Simulation summary

At the DFT-r2SCAN level, BaTiN2 (P4/nmm) shows an a-axis lattice constant of 3.988 Å, a unit cell dimension c of 8.039 Å, a density of 5.538 g/cm^3, an avg. NN distance rNN of 2.140 Å and an average nearest-neighbor distance for nitrogen atoms of 1.956 Å. According to DFT-PBEsol, Ti-site Ag in InTi3N (R-3m) (1 in every 21 substituted) has an a-axis lattice constant of 5.915 Å, a unit cell dimension c of 7.216 Å, an average bond length at the dopant site (2 nearest neighbors) of 2.239 Å and a volumetric strain based on volume per atom of 0.818 %. At the DFT-PBEsol level, Mg-site Er in LiNbO3-type TiMgO3 (1 in every 8 substituted) shows an a-axis lattice constant of 5.124 Å, a unit cell dimension c of 13.67 Å, an average bond length at the dopant site (6 nearest neighbors) of 2.260 Å and a volumetric strain based on volume per atom of 1.994 %. According to DFT-r2SCAN, Ge substituting for P (site 1 of 2) in Sr3Al2P4 (C2/c) (1 in 16) has an a-axis lattice constant of 13.26 Å, a cell length b of 10.22 Å, a unit cell dimension c of 6.681 Å, an average bond length at the dopant site (2 nearest neighbors) of 2.534 Å and a volumetric strain based on volume per atom of 0.859 %. At the r2SCAN+D3(BJ) level, Hf-site Ta in ordered Hf0.5Ti0.5Te2 (P2/m) (1 in every 4 substituted) shows an a-axis lattice constant of 6.674 Å, a cell length b of 3.841 Å, a unit cell dimension c of 6.654 Å, an average bond length at the dopant site (6 nearest neighbors) of 2.795 Å and a volumetric strain based on volume per atom of -1.635 %. According to DFT-r2SCAN, Al5Nb3 (P4/mmm) has an a-axis lattice constant of 3.961 Å and a unit cell dimension c of 8.286 Å. At the DFT-PBEsol level, In8AuLa2 (P4/mmm) shows an a-axis lattice constant of 4.771 Å and a unit cell dimension c of 12.22 Å. According to DFT-PBEsol, ZrAgKF6 (P312) has an a-axis lattice constant of 5.995 Å and a unit cell dimension c of 5.380 Å. At the DFT-r2SCAN level, Te-site Bi (next to 3 Cd and 1 Hg) in HgCd5Se4Te2 (Cm) (1 in every 6 substituted) shows an a-axis lattice constant of 16.56 Å, a cell length b of 4.372 Å, a unit cell dimension c of 10.69 Å, an average bond length at the dopant site (4 nearest neighbors) of 2.830 Å and a volumetric strain based on volume per atom of 0.122 %. According to DFT-r2SCAN, Co-site Fe in Ga3NiCo2 (P4/mmm) (1 in every 8 substituted) has an a-axis lattice constant of 2.801 Å, a unit cell dimension c of 8.916 Å, an average bond length at the dopant site (14 nearest neighbors) of 2.628 Å and a volumetric strain based on volume per atom of -0.036 %. At the DFT-PBEsol level, RuCrMo2N4 (P-3m1) shows an a-axis lattice constant of 2.811 Å, a unit cell dimension c of 10.89 Å, a density of 8.930 g/cm^3, an avg. NN distance rNN of 2.093 Å and a shortest interatomic distance of 2.054 Å. At the DFT-r2SCAN level, Sn-site Bi in SnTe3 (P4/mmm) (1 in every 8 substituted) shows an a-axis lattice constant of 4.513 Å, a unit cell dimension c of 6.392 Å, an average bond length at the dopant site (6 nearest neighbors) of 3.197 Å and a volumetric strain based on volume per atom of 0.313 %. According to DFT-r2SCAN, Al substituting for Zn (site 5 of 5) in Cd3Zn5O8 (P3m1) (1 in 15) has an a-axis lattice constant of 3.335 Å, a unit cell dimension c of 22.06 Å, an average bond length at the dopant site (4 nearest neighbors) of 1.808 Å and a volumetric strain based on volume per atom of -0.566 %. According to DFT-r2SCAN, Hf-site Sc in ferroelectric orthorhombic HfO2 (1 in every 8 substituted) has an a-axis lattice constant of 5.213 Å, a cell length b of 5.048 Å, a unit cell dimension c of 5.086 Å, an average bond length at the dopant site (7 nearest neighbors) of 2.172 Å and a volumetric strain based on volume per atom of 0.224 %. According to DFT-r2SCAN, Ni4Co (R-3m) has an a-axis lattice constant of 2.456 Å, a unit cell dimension c of 30.30 Å, a density of 9.245 g/cm^3, an avg. NN distance rNN of 2.456 Å and a shortest interatomic distance of 2.456 Å. At the DFT-r2SCAN level, TiSi4C5 (Cm) shows an a-axis lattice constant of 10.40 Å, a cell length b of 3.118 Å, a unit cell dimension c of 7.706 Å and a β (conventional cell) of 119.5 °. According to DFT-r2SCAN, IrYAsO (P4/nmm) has an a-axis lattice constant of 4.007 Å and a unit cell dimension c of 8.144 Å. According to DFT-r2SCAN, Nb4Ta3C7 (R-3m) has an a-axis lattice constant of 3.163 Å and a unit cell dimension c of 54.25 Å. According to DFT-PBEsol, Al2GaPAs2 (C2/m) has an a-axis lattice constant of 6.312 Å, a cell length b of 11.30 Å, a unit cell dimension c of 3.606 Å, a density of 4.789 g/cm^3, an avg. NN distance rNN of 2.550 Å and a mean separation ⟨d⟩ between gallium and its 6 closest neighbors of 2.645 Å. According to DFT-r2SCAN, Mo-site Rh in MoP2 (Cmc21) (1 in every 12 substituted) has an a-axis lattice constant of 3.168 Å, a cell length b of 11.19 Å, a unit cell dimension c of 4.999 Å, an average bond length at the dopant site (7 nearest neighbors) of 2.516 Å and a volumetric strain based on volume per atom of 0.067 %. At the DFT-r2SCAN level, CuRhMg2Ba4 (P-6m2) shows an a-axis lattice constant of 4.659 Å and a unit cell dimension c of 17.54 Å. According to DFT-r2SCAN, O-site P in rhombohedral BiBaO3 (1 in every 18 substituted) has an a-axis lattice constant of 6.242 Å, a unit cell dimension c of 15.27 Å, an average bond length at the dopant site (2 nearest neighbors) of 2.563 Å and a volumetric strain based on volume per atom of 3.401 %. At the DFT-r2SCAN level, Zn2RuZr3 (P-3m1) shows an a-axis lattice constant of 4.653 Å and a unit cell dimension c of 5.769 Å. At the DFT-r2SCAN level, Bi-site P in BiPd2Sr (R-3m) (1 in every 8 substituted) shows an a-axis lattice constant of 4.688 Å, a unit cell dimension c of 15.46 Å, an average bond length at the dopant site (6 nearest neighbors) of 2.569 Å and a volumetric strain based on volume per atom of -2.130 %. At the DFT-r2SCAN level, SrMgAgZn (R3m) shows an a-axis lattice constant of 4.689 Å, a unit cell dimension c of 16.36 Å, a density of 4.562 g/cm^3, an avg. NN distance rNN of 2.849 Å and a shortest interatomic distance of 2.737 Å. At the DFT-PBEsol level, Au5Sb3 (Pmm2) shows an a-axis lattice constant of 7.610 Å, a cell length b of 7.612 Å and a unit cell dimension c of 2.932 Å. According to DFT-r2SCAN, Ra2TeH2 (I4/mmm) has an a-axis lattice constant of 4.525 Å, a unit cell dimension c of 14.45 Å, a density of 6.530 g/cm^3, an avg. NN distance rNN of 2.967 Å and a mean separation ⟨d⟩ between tellurium and its 20 closest neighbors of 4.125 Å. At the DFT-PBEsol level, Ni substituting for Pd (next to 4 Cr and 8 Pd) in VCrPd6 (P4/mmm) (1 in 24) shows an a-axis lattice constant of 3.836 Å, a unit cell dimension c of 7.619 Å, an average bond length at the dopant site (12 nearest neighbors) of 2.691 Å and a volumetric strain based on volume per atom of -0.909 %. According to DFT-r2SCAN, Ir-site Pt (13-fold site) in Ir6MnTi5 (Immm) (1 in every 12 substituted) has an a-axis lattice constant of 4.160 Å, a cell length b of 6.932 Å, a unit cell dimension c of 12.32 Å, an average bond length at the dopant site (13 nearest neighbors) of 2.814 Å and a volumetric strain based on volume per atom of 0.320 %. According to DFT-r2SCAN, Al2Ga6AsSb7 (P3m1) has an a-axis lattice constant of 4.296 Å and a unit cell dimension c of 28.29 Å. At the r2SCAN+rVV10 level, CrF5 (C2/c) shows an a-axis lattice constant of 9.215 Å, a cell length b of 4.769 Å and a unit cell dimension c of 6.982 Å. According to DFT-r2SCAN, Ga5In2PAs6 (R3m) has an a-axis lattice constant of 4.071 Å and a unit cell dimension c of 70.15 Å.